Computed values

crystal; theory; remark; thermochemical threshold energy at 0 K [eV]
the gas-phase dissociative electron attachment e⁻ + LaCl2I → LaClI⁻ + Cl; r2SCAN-D4//ωB97X-D3(BJ); not checked against measurements; 3.95